Simulation summary

Task: estimate the PET-OMat-S (machine-learned potential) result for a (11-20)-oriented LaZnAsN surface (R3m, #160) (5.9 Å thick film).
Answer: γ_surf 0.72 J/m²